Calculated properties

ytterbium borate (YbBO$_{3}$) (R$\bar{3}$c), absolute temperature 300 K by DFT (r2SCAN) → lattice thermal conductivity 5.5 W/(m K), isotopically pure lattice thermal conductivity 5.7 W/(m K), lattice thermal conductivity in 100 nm grains 3.9 W/(m K), lattice thermal diffusivity 2.3 mm²/s, isochoric heat capacity 2.40 MJ/(m³ K), heat capacity weighted anharmonic linewidth percent of frequency 2.0
LiBF4 (P3121), electrons by HSE06 with spin–orbit coupling → Seebeck coefficient at 600 K (doping 1e+18 per cm³) -539 μV/K, Seebeck coefficient at 600 K (doping 1e+19 per cm³) -343 μV/K, Seebeck coefficient at 600 K (doping 1e+20 per cm³) -160 μV/K, Seebeck coefficient at 600 K (doping 1e+21 per cm³) -42 μV/K